DFT results

1. tetragonal RhNiP in P4/nmm, aluminum at the nickel position, 1 out of 8: DFT-HSE06 density of states within about 0.4 eV of the Fermi energy 0.241 states/eV per atom
2. tetragonal Ir3CuAl4 in P4/mmm, neutral missing iridium atom (site 1 of 2), 32-atom host supercell: DFT-PBEsol density of states within about 0.4 eV of the Fermi energy 0.245 states/eV per atom
3. orthorhombic Sr2CaGa2Ge2 in Immm, neutral missing calcium atom, 35-atom host supercell: HSE12s density of states within about 0.4 eV of the Fermi energy 0.218 states/eV per atom
4. cubic Pd3Ag2S in P4132, neutral silver-on-palladium antisite, 24-atom host supercell: DFT-PBEsol density of states within about 0.4 eV of the Fermi energy 0.340 states/eV per atom
5. trigonal In6N3PAs2 in P31m: DFT-r2SCAN density of states within about 0.4 eV of the Fermi energy 0.130 states/eV per atom
6. La2MnPd3Sb4 in C222: DFT-r2SCAN (remark: not the ground state) density of states within about 0.4 eV of the Fermi energy 0.383 states/eV per atom, spin polarisation near the Fermi level -6.63 %, maximum local spin moment 4.184 μ_B
7. monoclinic SrCa2Zn5Ga4 in C2: DFT-PBEsol density of states within about 0.4 eV of the Fermi energy 0.368 states/eV per atom, Hill shear modulus 36.14 GPa, modulus of elasticity (Hill average) 90.24 GPa, maximum zone-centre vibrational frequency of the computational cell 217.5 1/cm, ΔE_mix vs. R-3m SrCa2Zn9 and R-3m SrCa2Ga9 -38.16 meV/atom, ν_H 0.248
8. Mn2Fe4PdNi5 in P2/m, neutral Mn-on-Ni antisite (next to 4 Fe, 4 Mn, 2 Ni and 2 Pd), 24-atom cell: DFT-r2SCAN (remark: doubtful: it relaxed to a cell whose proportions differ from the given one's by over 8%) density of states within about 0.4 eV of the Fermi energy 0.628 states/eV per atom, spin polarisation near the Fermi level -54.17 %, net μ_spin per cell 50.67 μ_B, maximum local spin moment 3.772 μ_B
9. rhombohedral Ta3W2Mo3 in R-3m, niobium at the tantalum position, 1 out of 12: v2-sregTM density of states within about 0.4 eV of the Fermi energy 0.563 states/eV per atom
10. Cu3Au-type MnNi3, molybdenum at the nickel position, doped with 16.7% molybdenum: r2SCAN+rVV10 (remark: doubtful: the average over energy may be far from the value at the Fermi level itself, and can even change the other way) density of states within about 0.4 eV of the Fermi energy 0.663 states/eV per atom, spin polarisation near the Fermi level -45.64 %
11. Mg2Fe3Sn in R-3m: v2-sregTM density of states within about 0.4 eV of the Fermi energy 0.799 states/eV per atom, spin polarisation near the Fermi level -46.58 %, maximum local spin moment 2.181 μ_B
12. trigonal TaMoSiC3 in P3m1, boron at the carbon position (next to 3 Mo and 1 Ta), 1 out of 12: TM (remark: doubtful: the average over energy may be far from the value at the Fermi level itself, and can even change the other way) density of states within about 0.4 eV of the Fermi energy 0.438 states/eV per atom
13. tetragonal Ca2Pt4ZnSn3 in P-4m2: DFT-r2SCAN density of states within about 0.4 eV of the Fermi energy 0.485 states/eV per atom
14. orthorhombic TiBr2I in Ama2, neutral titanium-on-iodine antisite, 32-atom host supercell: r2SCAN+D3(BJ) density of states within about 0.4 eV of the Fermi energy 0.457 states/eV per atom, spin polarisation near the Fermi level 38.78 %, maximum local spin moment 0.884 μ_B
15. tetragonal Cu5SnAs in P4/mmm: DFT-HSE06 density of states within about 0.4 eV of the Fermi energy 0.206 states/eV per atom
16. orthorhombic HfWSi in Pnma, molybdenum at the tungsten position, doped with 25% molybdenum: r2SCAN+SOC density of states within about 0.4 eV of the Fermi energy 0.370 states/eV per atom
17. L12 PdCu3, ruthenium at the palladium position, 1 out of 8: optPBE-vdW density of states within about 0.4 eV of the Fermi energy 0.517 states/eV per atom
18. rhombohedral Hf2ZrN2 in R3m, carbon at the nitrogen position (site 1 of 2), 1 out of 14: DFT-HSE06 density of states within about 0.4 eV of the Fermi energy 0.429 states/eV per atom
19. rhombohedral La2Rh3Ge in R-3m, arsenic at the germanium position, 1 out of 4: optB88-vdW density of states within about 0.4 eV of the Fermi energy 0.544 states/eV per atom
20. orthorhombic Sc3IrO in Cmcm, neutral iridium-on-scandium antisite (15-fold site), 30-atom host supercell: DFT-PBEsol density of states within about 0.4 eV of the Fermi energy 0.741 states/eV per atom
21. D022 vanadium trialuminide, ruthenium at the aluminum position (site 2 of 2), 1 out of 27: r2SCAN+SOC density of states within about 0.4 eV of the Fermi energy 0.477 states/eV per atom
22. rhombohedral Mg2In3MnS8 in R-3m: DFT-PBEsol density of states within about 0.4 eV of the Fermi energy 0.170 states/eV per atom, spin polarisation near the Fermi level 65.45 %, maximum local spin moment 3.651 μ_B
23. monoclinic Ta2Nb5V5 in P2/m: DFT-PBEsol density of states within about 0.4 eV of the Fermi energy 1.492 states/eV per atom
24. tetragonal NiAgIn4 in P4/mmm, neutral missing indium atom, 24-atom host supercell: DFT (LDA) density of states within about 0.4 eV of the Fermi energy 0.436 states/eV per atom
25. hcp aluminum in P63/mmc, mercury on a lattice site, 1 out of 48: DFT-r2SCAN density of states within about 0.4 eV of the Fermi energy 0.397 states/eV per atom
26. corundum-type vanadium sesquioxide in R-3c: DFT-r2SCAN density of states within about 0.4 eV of the Fermi energy 0.479 states/eV per atom, spin polarisation near the Fermi level 99.14 %, maximum local spin moment 1.660 μ_B [measured: ordered moment = 1.2 μB (for V)]
27. MgSn3 in I4/mmm, Ga substituting for Sn (site 2 of 2), 1 in 24: DFT (LDA) density of states within about 0.4 eV of the Fermi energy 0.468 states/eV per atom
28. TaGeTe4, nanosheet: BEEF-vdW density of states within about 0.4 eV of the Fermi energy 0.396 states/eV per atom
29. WMo2O8, neutral missing oxygen atom (2-fold site) in a sheet, 33-atom host supercell: DFT-PBEsol density of states within about 0.4 eV of the Fermi energy 0.285 states/eV per atom
30. CsRbFeH4 in I-4m2: DFT-PBEsol density of states within about 0.4 eV of the Fermi energy 0.762 states/eV per atom, spin polarisation near the Fermi level -96.45 %, maximum local spin moment 1.947 μ_B, ΔE_mix vs. I4/mmm Cs2FeH4 and I4/mmm Rb2FeH4 4.848 meV/atom
31. tetragonal Ca2PtAu in P4/mmm, indium at the gold position, 1 out of 8: optB88-vdW density of states within about 0.4 eV of the Fermi energy 0.436 states/eV per atom
32. monoclinic Ta5TiC5Si in Cm, neutral native carbon interstitial, 36-atom host supercell: DFT-r2SCAN density of states within about 0.4 eV of the Fermi energy 0.328 states/eV per atom